Compound & Space group & Case & Functional & Volume [Å³/atom] \\
\hline
TaP & P-6m2 & -1.5% biaxial strain in the (11-20) plane & DFT (PBEsol) & 15.3 \\
Ta₂ZrC₃ & P3̄m1 & - & DFT (PBE) & 11.7 \\